First-principles data

Within SCAN0, K6MnTe4 in P63mc is found to have a theoretical largest E_g near the Fermi energy of 3.072 eV, a theoretical E_LUMO − E_HOMO of 3.072 eV and a max. atomic spin moment m_s of 4.531 Bohr magnetons.
Within HSE06 hybrid DFT, a Si-for-P substitution (SiP) in tetragonal ordered AlP₀.₂₅As₀.₇₅ in #115 (1/4 substitution) is found to have a theoretical largest E_g near the Fermi energy of 1.427 eV, a theoretical E_LUMO − E_HOMO of 0.000 eV and a max. atomic spin moment m_s of 0.235 Bohr magnetons.
monoclinic MgGaAlO₄ in #12 was studied in revPBE0, where its theoretical largest E_g near the Fermi energy equals 6.286 eV and its theoretical E_LUMO − E_HOMO equals 6.286 eV.
A C-for-N substitution (CN) (3-fold site) in orthorhombic Hf₃N₂O₃ in #36 (1/8 substitution) was studied in HSE06 hybrid DFT, where its theoretical largest E_g near the Fermi energy equals 1.804 eV, its theoretical E_LUMO − E_HOMO equals 1.785 eV, its total magnetic moment per cell equals 1 Bohr magnetons and its max. atomic spin moment m_s equals 0.311 Bohr magnetons.